Calculated properties

MgSc<sub>6</sub>Si<sub>2</sub>Se<sub>14</sub> [P3] was studied in r²SCAN, where its net magnetization equals 0.00 μB/atom.
Within HSE, Na2Al2TeS3 [C2] is found to have a calculated VBM–CBM gap of 4.01 eV.
The (001) face of Bi<sub>5</sub>Ru<sub>2</sub>O<sub>12</sub> [C2/m] was studied in r²SCAN (remark: may be polar), where its γ<sub>surf</sub> equals 0.42 J/m2.
Within r²SCAN, chalcopyrite magnesium silicon arsenide is found to have a K<sub>0</sub> of 66 GPa.
Within the RPA on the rivals' mixture (on r2SCAN's orbitals), strontium disulfide (SrS<sub>2</sub>) [I4/mcm] is found to have an energy above the mixture of competing phases (RPA) of -10 meV per atom.
Within r²SCAN, Si<sub>2</sub>(CN<sub>2</sub>)N<sub>2</sub> [Aea2] is found to have an enthalpy of formation of -0.77 eV atom⁻¹.
Within r2SCAN+DMFT at 600 K, paramagnetic, CaTi<sub>3</sub>O<sub>7</sub> [Pnma] is found to have a largest DMFT instantaneous local moment m<sub>inst</sub> along the spin quantisation axis of 1.18 Bohr magnetons and a largest dynamically screened local magnetic moment along a single axis in the paramagnetic phase (DMFT) of 0.00 Bohr magnetons.
Within a learned potential, Reuss's bound at 300 K, on a structure that the potential relaxed and DFT didn't, Fe<sub>13</sub>Ge<sub>2</sub> [C2/m] is found to have a MLIP-predicted bulk modulus (Reuss average) at 300 K of 162.0 GPa.
Ag<sub>2</sub>HgSnSe<sub>2</sub>S<sub>2</sub> [C2] was studied in r2SCAN+rVV10, where its calculated E<sub>g</sub>^dir equals 0.24 eV.
MgTa<sub>3</sub>Ru<sub>4</sub> [Pmmm] was studied in r²SCAN (remark: the magnetic order is undecided), where its net magnetization equals 0.01 μB/atom.
Within derived from diffusion Monte Carlo on cohesion (with LDA's fixed nodes) and from the RPA on formation and cohesion (on r2SCAN's orbitals), antiperovskite Ca<sub>3</sub>SbN is found to have a RPA underestimate of E<sub>coh</sub> of 0.21 eV atom⁻¹.
Nb<sub>3</sub>GaSi [Cmmm] was studied in r²SCAN, where its net magnetization equals 0.00 μB/atom.
Within HSE, Rb2Ba(CO3)2 [R-3m] is found to have a calculated E<sub>g</sub>^dir of 5.35 eV.
Within r²SCAN, Sc6Se5 [C2/m] is found to have a net magnetization of 0.00 μB/atom.
dichromium carbide (Cr<sub>2</sub>C) [Pbcn] (double counting: fixed, bands: pbesol, kelvin: 600) was studied in PBEsol+DMFT at 600 K with a fixed double counting, paramagnetic, where its paramagnetic DMFT band gap equals 0.0 eV, its DFT+DMFT mass enhancement factor equals 1.33, its coefficient of the T-linear electronic heat capacity per formula unit in DMFT equals 7.1 mJ/(mol K²), its largest dynamically screened local magnetic moment along a single axis in the paramagnetic phase (DMFT) equals 0.23 Bohr magnetons and its largest DMFT instantaneous local moment m<sub>inst</sub> along the spin quantisation axis equals 1.94 Bohr magnetons.
The (311) face of HgGa<sub>2</sub>O<sub>4</sub> [Fd-3m] was studied in r²SCAN (remark: may be polar), where its γ<sub>surf</sub> equals 1.10 J/m2.
BaMgF4 [Cmcm] was studied in diffusion Monte Carlo on cohesion (with LDA's fixed nodes, against r2SCAN+rVV10), where its diffusion Monte Carlo correction to the cohesive energy equals -0.14 eV atom⁻¹.
Ni5In [P6/mmm] was studied in r²SCAN, where its net magnetization equals 0.39 μB/atom.
Mn3AuN [Pm-3m] was studied in r²SCAN (remark: the magnetic order is undecided), where its net magnetization equals 2.20 μB/atom.
Mg<sub>4</sub>Rh<sub>3</sub>Au [R-3m] was studied in r²SCAN, where its atomic volume equals 15.2 Å³ per atom.
The (102) surface of InGaN2 [I-42d] was studied in r2SCAN+rVV10, where its γ<sub>surf</sub> equals 1.94 J/m2.
V<sub>3</sub>Zn [Pm-3n] was studied in r²SCAN, where its K<sub>0</sub> equals 133 GPa.
SrLu<sub>2</sub>Te<sub>4</sub> [Pnma] was studied in HSE, where its calculated E<sub>g</sub>^dir equals 1.48 eV.
perovskite TlCrO<sub>3</sub> was studied in r2SCAN+U, where its K<sub>0</sub> equals 196 GPa.